{"compound": "Sn2ZrTiO6", "space_group": "R3m", "method": "PW91", "me* [mₑ]": 1.43}
{"compound": "Ag2Cu3AuSn2", "space_group": "Pm", "system": "-0.5% biaxial strain parallel to (001)", "method": "revPBE", "density of states within about 0.2 eV of the Fermi energy [states/eV per atom]": 0.263}
{"compound": "Cd5HgS6", "space_group": "P3m1", "system": "sheared by +3.38% between the [0001] and [11-20] axes", "method": "DFT (PBEsol)", "computed band gap Eg [eV]": 0.6}
{"compound": "Sr3Zr3In2N2", "space_group": "P-4m2", "system": "+2.4% biaxial strain parallel to (001)", "method": "DFT (PBE)", "computed band gap Eg [eV]": 0.0}